Simulation summary

## ordered Ag$_2$Se$_{0.25}$S$_{0.75}$ (Pm$\bar{3}$m, cubic)
PBE results
bulk elastic modulus: 63 GPa